Computed values

formula  case  method  shortest centre–ligand Os–F bond distance [Å]  largest Os–F separation between centre and ligand [Å]  minimum bond angle θ(F–Os–F) [deg]  largest fluorine–osmium–fluorine bond angle [deg]
gaseous OsF3  name: osmium trifluoride  ωB97X-D3(BJ)  1.846  1.859  88  136
gaseous OsF5⁻  quintet, anion of: osmium pentafluoride  ωB97X-D3(BJ)  1.903  2.043  90  170